First-principles data

* ordered AlSe<sub>0.5</sub>S<sub>0.5</sub> (P-3m1): DFT (LDA) energy of formation -0.85 eV/atom
* Cd<sub>2</sub>AsH (P4/mmm): DFT (PBEsol) energy of formation 0.18 eV/atom
* AlAuSc<sub>2</sub>Ge<sub>2</sub> (Pmm2): vdW-DF energy of formation -0.48 eV/atom
* Pb<sub>3</sub>MnLa<sub>5</sub> (P6<sub>3</sub>/mcm): DFT (PBE) energy of formation -0.37 eV/atom
* GeSi5N8 (Pm): DFT (PBEsol) energy of formation -1.15 eV/atom
* Ge<sub>5</sub>HfN<sub>8</sub> (Pm): rev-vdW-DF2 (remark: doubtful: it includes the strain energy of another functional's geometry) energy of formation -0.29 eV/atom
* Ti2SeS (Imm2): LAK (remark: doubtful: it includes the strain energy of another functional's geometry) energy of formation -1.28 eV/atom
* ordered W<sub>0.75</sub>Mo<sub>0.25</sub>O<sub>3</sub> (Pmm2): DFT (r2SCAN) energy of formation -2.24 eV/atom
* VWN<sub>2</sub> (Pmm2): SevenNet-l3i5 (machine-learned potential) energy of formation -0.64 eV/atom
* ordered Ga<sub>0.625</sub>Al<sub>0.375</sub>Se (P3m1): PBE+D3(BJ) energy of formation -0.60 eV/atom
* V<sub>2</sub>Nb<sub>3</sub>CN<sub>4</sub> (Amm2): DFT (PBE) (remark: doubtful: it includes the strain energy of another functional's geometry) energy of formation -0.98 eV/atom
* Hf2GeO6 (P-3m1): MACE-MPA-0 (machine-learned potential) energy of formation -2.83 eV/atom
* LuGe2TaO6 (P4/mmm): MACE-MPA-0 (machine-learned potential) energy of formation -2.10 eV/atom
* Ag<sub>5</sub>CrMg<sub>2</sub>C<sub>2</sub> (P4/mbm): DFT (PBE) energy of formation 0.77 eV/atom
* Co<sub>2</sub>Ti<sub>2</sub>GeSi (P-6): WC (remark: doubtful: it includes the strain energy of another functional's geometry) energy of formation -0.76 eV/atom
* FeYO<sub>3</sub> (R-3): DFT (PBE) energy of formation -2.37 eV/atom
* PdTiTe<sub>2</sub>S<sub>2</sub> (P2/m): rev-vdW-DF2 (remark: doubtful: it includes the strain energy of another functional's geometry) energy of formation -0.60 eV/atom
* WSiC<sub>2</sub> (R3m): MACE-MPA-0 (machine-learned potential) energy of formation 0.19 eV/atom
* Al<sub>3</sub>Pd<sub>4</sub>Ge (R3): WC (remark: doubtful: it includes the strain energy of another functional's geometry) energy of formation -0.81 eV/atom
* ordered In<sub>0.5</sub>Ga<sub>0.5</sub>Sb (Cm), Cm order: MACE-MPA-0 (machine-learned potential) energy of formation -0.13 eV/atom
* InBAlAs3 (Imm2): DFT (PBEsol) energy of formation 0.01 eV/atom
* InGaAlSb3 (Imm2): DFT (PBEsol) energy of formation -0.09 eV/atom
* tetragonal WPbO<sub>4</sub>: DFT (r2SCAN) energy of formation -2.09 eV/atom; vs experimental value: formation enthalpy = -1122 kJ/mol (298 K)
* Hg<sub>4</sub>S<sub>2</sub>SeTe (Pmmm): DFT (r2SCAN) (remark: doubtful) energy of formation -0.03 eV/atom
* Mn<sub>2</sub>AuAgF<sub>6</sub> (P-1): PBE+U energy of formation -2.10 eV/atom
* NbTa<sub>2</sub>C<sub>3</sub> (Immm): DFT (PBE) energy of formation -0.64 eV/atom
* Cu<sub>3</sub>Na<sub>3</sub>NAs (Pmmm): DFT (PBE) energy of formation 0.27 eV/atom
* ZnGeO<sub>2</sub> (Pnma): r²SCAN+rVV10 (remark: doubtful: it includes the strain energy of another functional's geometry) energy of formation -1.17 eV/atom
* TiSi<sub>3</sub>O<sub>8</sub> (Immm): MACE-MPA-0+D3(BJ) (machine-learned potential) energy of formation -2.94 eV/atom
* GaBNP (Pmn2<sub>1</sub>): WC (remark: doubtful: it includes the strain energy of another functional's geometry) energy of formation -0.47 eV/atom
* NbPb<sub>2</sub>ScO<sub>6</sub> (P4/mmm): DFT (r2SCAN) energy of formation -2.52 eV/atom
* Hg<sub>2</sub>Pb<sub>2</sub>Se<sub>3</sub>Te (Pm): MACE-MPA-0 (machine-learned potential) energy of formation -0.33 eV/atom